Computed values

When the step SiF* + H* → HF* + Si* on the (321) facet of Mo is calculated with optB88-vdW//rev-vdW-DF2 (remark: not checked against measurements), the reaction energy (each species adsorbed separately) is 1.47 eV.

When the reaction Ru(dmbd)(CO)3 → Ru(dmbd)(CO)2* + CO* (Ru(dmbd)(CO)3 = tricarbonyl(2,3-dimethylbutadiene)ruthenium) at a full inhibitor layer of acetic acid (bound by AcOH → C2H3O2* + ½ H2; 5.6 per nm²), less one molecule per cell, on bare TiN(100) (1.78 nm² cell) is calculated with r2SCAN+rVV10 (remark: not checked against measurements; its electronic state is in doubt), the reaction energy (from the separated reactants to the adsorbed products) is -0.07 eV.